Calculated properties

According to optB88-vdW//rev-vdW-DF2, the reaction PFO* → PO* + F* on Co(0001) (remark: not checked against measurements) has a Δ_rE for separately adsorbed species of -0.08 eV. According to rev-vdW-DF2, the reaction CH3CCH* → CH2CCH* + H* on Rh(100) (remark: not checked against measurements) has a Δ_rE for separately adsorbed species of 0.02 eV. At the r²SCAN+rVV10 level, the etch step (*O)2Si(OH)2 + H2O(g) + H2O(g) → (*O)Si(OH)3 + *OH + H2O(g) (H2O breaking the Si-O back bond, with a second H2O as the proton's relay; once the site has reacted with 1 H2O) on amorphous Si2N2O with 1.7 NH2, 3.4 OH and 3.4 NH per nm² (at the Si that starts bonded to O at 1.61, O at 1.62, O at 1.64 and O at 1.65 Å, whose 1.65 Å bond breaks, 1.18 nm² cell) (remark: not checked against measurements; its edge-sharing tetrahedra may be unusually reactive; one patch of a glass that a learned potential made; one site of one small amorphous model; the reference surface relaxed to a lower form; the surface is metastable, as it has a lower form) shows an overall reaction energy (isolated reactants to isolated products) of -0.85 eV and a ΔE_rxn from isolated reactants to adsorbed products (before desorption) of -1.32 eV. According to rev-vdW-DF2//r²SCAN+rVV10, the ligand transfer F* + SiCl4 → Cl* + SiFCl3, which hands Cl to a top In atom (originally bonded to 6 F; already with 2 Cl in place of as many F) on InF3(01-12) surface (1.17 nm² cell) (remark: not checked against measurements; a state may be metastable) has a ΔE_r between separated reactants and separated products, surface in its lowest-lying structure found of -0.43 eV. At the rev-vdW-DF2 level, the cleavage of Al(CH3)2Cl* into Al(CH3)2* and Cl* on the Al/Cu-terminated (101) surface of θ-phase CuAl2 (remark: this method puts whole depositions too far uphill) shows a Δ_rE for separately adsorbed species of 0.12 eV. According to rev-vdW-DF2//r²SCAN+rVV10, the ligand transfer F* + SiHCl(CH3)2 → H* + SiFCl(CH3)2, which hands H to a top Li atom (originally bonded to 5 F) on LiF(100) surface (1.18 nm² cell) (remark: not checked against measurements; a surface atom is also pulled from its site) has an energy of reaction from the isolated reactants to the adsorbed products, without desorption of 2.29 eV. At the HSE06-D3(BJ)//r²SCAN+rVV10 level, the etch step (*N)2(*NH)SiCl + HCl(g) → (*N)(*NH)SiCl2 + *NH (HCl breaking the Si-N back bond (to *N)) on β-Si3N4(0001) surface with 6.0 Cl atoms and 6.0 NH groups per nm² (1.50 nm² cell) (remark: not checked against measurements; the product is barely a minimum) shows an energy of the product state with respect to the non-interacting reactants of 2.52 eV. At the rev-vdW-DF2 level, SiHBr2* dissociation to SiBr2* + H* over Si-terminated HfSi(210) (lattice constants b < c < a) (remark: not checked against measurements) shows a Δ_rE for separately adsorbed species of 0.12 eV. At the r²SCAN+rVV10 level, the reaction Ge-S + H2S → Ge-SH + H-S of one molecule with one Ge-S bond in amorphous GeS2 (at one 2.42 Å bond picked for a low product, with the attacked Ge bonded to 2 S, and the leaving S to 2 Ge at an angle of 89° to the bond) (remark: this method missed its lab check on reaction energies; a learned potential made the glass; other bonds change too; the search may have missed a lower form) shows a reaction energy ΔE referenced to the isolated molecule and the bare glass, negative if favorable of -0.19 eV. According to ωB97M-V//r²SCAN+rVV10, the reaction Ga(CH3)3(g) → Ga(CH3)2* + CH3* (dissociative adsorption; Ga(CH3)2 goes to the N atom and CH3 to the Al atom) at two top atoms that face each other across a trough (bare Al and bare N) on clean AlN (10-10) facet (1.23 nm² cell) (remark: not checked against measurements) has an overall reaction energy, from the separated reactants to the product of -2.55 eV. According to rev-vdW-DF2//r²SCAN+rVV10, the etch step (*Si)2SiCl2 + Cl(g) → (*Si)SiCl3 + *Si• (Cl• breaking the Si-Si back bond; once the site has reacted with 1 Cl2) on Si0.5Ge0.5(100) (2×1) reconstruction with one Cl on each atom of the dimers (at a site where one Si atom starts bonded to Cl at 2.04, Cl at 2.06, Si at 2.33, Si at 2.34 Å, 1.22 nm² cell) (remark: not checked against measurements; includes the strain of a crowded layer; its electronic state is in doubt; one random arrangement of the alloy; without the halogen atom's spin-orbit coupling) has an energy of reaction at the most stable site found, referenced to the separated reactants of -2.30 eV. According to HSE06-D3(BJ)//r²SCAN+rVV10, the reaction Cl* + H* → HCl(g) (recombinative desorption) at two top atoms that face each other across a trough (In-Cl and Sb-H) on otherwise clean InSb(110) surface (1.80 nm² cell) (remark: not checked against measurements) has an energy of reaction to the separated products of 0.80 eV, an energy of reaction to the adsorbed products (desorption not included) of 0.31 eV and a desorption energy of the volatile product of 0.50 eV. At the r²SCAN+rVV10//rev-vdW-DF2 level, the reaction Al(CH3)(Cp)* → Al(CH3)* + (Cp)* on Al-terminated D023-ZrAl3(110) (remark: this method puts whole depositions too far uphill) shows a Δ_rE for separately adsorbed species of -0.31 eV. According to optB88-vdW//rev-vdW-DF2, the reaction SiH3CH3* → CH3* + SiH3* on Si-terminated MnP-type RhSi(011) (axes b < a < c) precovered with 8.8 Cl per nm² (1.58 nm² cell) (remark: not checked against measurements; a pose with a barely broken bond is lower; an adsorbed state may be short-lived) has a Δ_rE for separately adsorbed species of -0.17 eV. According to HSE06-D3(BJ)//r²SCAN+rVV10, the ligand transfer F* + Al(C2H5)3 → C2H5* + AlF(C2H5)2, which hands C2H5 to a top Al atom (originally bonded to 6 F) on sixfold-coordinated site on the α-AlF3 (01-12) surface (1.92 nm² cell) (remark: not checked against measurements; the product has a lower form) has an overall reaction energy, separated reactants to separated products of 0.97 eV and an energy to desorb the gaseous product of 2.22 eV. According to RPBE//rev-vdW-DF2, the reaction Ni(EtCp)* + H* → Ni* + EtCpH* on Ni/Si-terminated NiSi(010) (axes b < a < c) (EtCpH: 1-ethylcyclopentadiene) (remark: this method puts whole depositions too far uphill) has a Δ_rE for separately adsorbed species of -0.25 eV. According to r²SCAN+rVV10//rev-vdW-DF2, the cyclo[CCHCHCHCHCH](a) → cyclo[CCCHCHCHCH](a) + H(a) step on a Mo5Si3(110) slab with Si termination (remark: not checked against measurements) has a Δ_rE for separately adsorbed species of -0.67 eV. At the HSE06-D3(BJ)//r²SCAN+rVV10 level, the etch step (*Ge)2GeBr2 + H2O(g) → (*Ge)GeBr2(OH) + *GeH (H2O breaking the Ge-Ge back bond; once the site has reacted with 1 Br2) on Ge(111), with one Br on each top Ge atom (1.25 nm² cell) (remark: not checked against measurements; an adsorbed atom starts beneath the surface; includes the strain of a crowded layer; its electronic state is in doubt; other bonds change too) shows a reaction energy ΔE_r from the isolated reactants to the product of -2.02 eV. According to r²SCAN+rVV10//rev-vdW-DF2, the decomposition CH3N(CH3)CHC(CH3)O* → N(CH3)2* + CH3C(CH)O* on CuAl(001) in its η2 phase (Al/Cu-terminated, axes b < c < a) (remark: not checked against measurements) has a Δ_rE for separately adsorbed species of -0.54 eV. According to rev-vdW-DF2, BHF(a) → BH(a) + F(a) on the Pt(111) facet (remark: not checked against measurements) has a Δ_rE for separately adsorbed species of 1.01 eV. At the rev-vdW-DF2 level, CCCHCHO(a) → CHCHCC(a) + O(a) on the Ir(100) facet (remark: not checked against measurements) shows a Δ_rE for separately adsorbed species of -0.26 eV. According to RPBE//r²SCAN+rVV10, the reaction O-H* + Ga(NEt2)3 → O-Ga(NEt2)2* + HNEt2 (first ligand exchange) on hydroxyl-terminated β-Ga2O3(010), 5.8 terminal OH and 5.8 bridging OH per nm² (1.37 nm² cell) (remark: not checked against measurements; other bonds change too) has a reaction energy ΔE, separated reactants → separated products of 0.95 eV and a desorption energy of the volatile product of 0.14 eV. At the RPBE//rev-vdW-DF2 level, the Langmuir–Hinshelwood step WO2Cl2* + AlH2* → AlH2Cl* + WO2Cl* on W(110) (remark: this method puts whole depositions too far uphill; a pose with a barely broken bond is lower) shows a Δ_rE for separately adsorbed species of -1.11 eV. At the optB88-vdW//rev-vdW-DF2 level, the reaction Hf(N(CH3)2)3(NH2)(Cp)* → Hf(N(CH3)2)2(NH2)(Cp)* + N(CH3)2* on Hf/N-terminated HfN(100) (remark: this method puts whole depositions too far uphill) shows a Δ_rE for separately adsorbed species of -0.57 eV. According to rev-vdW-DF2, the surface step SiCl2N(CH3)2* → N(CH3)2* + SiCl2* on molybdenum/silicon-terminated tetragonal MoSi2(110) (remark: not checked against measurements) has a Δ_rE for separately adsorbed species of 0.39 eV. According to r²SCAN+rVV10//rev-vdW-DF2, the reaction CH3N(CH2)CH2CH2N(CH3)CH3* → CH3N(CH3)CH2CH2N(CH2)CH2* + H* on Co/Si-terminated CoSi2(110) (remark: not checked against measurements) has a Δ_rE for separately adsorbed species of 0.01 eV. According to r²SCAN+rVV10, the reaction O-H* + O-Sn(OH)3* → (O)2Sn(OH)2* + H2O (condensation; following O-H* + SnCl4 → O-SnCl3* + HCl and then O-SnCl3* + H2O → O-SnCl2(OH)* + HCl and then O-SnCl2(OH)* + H2O → O-SnCl(OH)2* + HCl and then O-SnCl(OH)2* + H2O → O-Sn(OH)3* + HCl; the grafted Sn is bonded to one O and one OH of the surface) on hydroxylated rutile SnO2 (110) surface with terminal and bridging OH densities of 4.7 and 4.7 nm⁻² respectively (1.29 nm² cell) (remark: not checked against measurements; sensitive to the slab's thickness) has an energy of reaction to the separated products of 1.36 eV, an energy change of reaction to the separated products at the most favorable site identified of 1.09 eV, an energy of reaction to the adsorbed products (desorption not included) of 0.08 eV and a desorption energy of the volatile product of 1.28 eV. According to RPBE//rev-vdW-DF2, the surface reaction HCOOH_ads → CHOH_ads + O_ads on Ru(10-15) with 8.9 × 10¹⁴ cm⁻² of preadsorbed O (1.35 nm² cell) (remark: not checked against measurements; the layer rearranges into a higher form than its reference, and a lower one may exist; the search may have missed a lower arrangement of the layer) has a Δ_rE for separately adsorbed species of 1.21 eV. According to RPBE//rev-vdW-DF2, CH3CCH(ads) → CH3CC(ads) + H(ads) on Al-terminated NiAl(100) (remark: not checked against measurements) has a Δ_rE for separately adsorbed species of 0.52 eV. According to r²SCAN+rVV10//rev-vdW-DF2, the elementary reaction TiCl4(ads) + SiI3(ads) → TiCl3(ads) + SiClI3(ads) on the Si-terminated (021) surface of C49-TiSi2 in the a < c < b setting (remark: this method puts whole depositions too far uphill; the surface itself rearranges; an adsorbate has partly split) has a Δ_rE for separately adsorbed species of 0.14 eV. At the r²SCAN+rVV10 level, the etch step Cl2(g) → 2 Cl (each on 1 Ta) (Cl2 breaking its Cl-Cl bond) on bare cubic TaN(100), distorted (1.54 nm² cell) (remark: not checked against measurements; its electronic state is in doubt; the ideal slab's distortion is peculiar to this cell) shows a reaction energy ΔE_r from the isolated reactants to the product of -6.19 eV. At the optB88-vdW//rev-vdW-DF2 level, the reaction cyclo[CH(CH3)CH2N(CH3)2SiO]* → SiN(CH2CH(CH3)(O))(CH3)2* on Ni(111) (remark: not checked against measurements) shows a Δ_rE for separately adsorbed species of 1.01 eV.